Q: What does HSE06 give for BaSnS2 (P21/c)?
A: The theoretical bandgap is 2.31 eV.
In experiments on it, the band gap is 2.4 eV (monoclinic).

Task: estimate the GW (G0W0 from r2SCAN) result for rutile titania.
Answer: theoretical bandgap 3.38 eV
Experimentally, it has a band gap of 3.1 eV (rutile, nominal reported gap).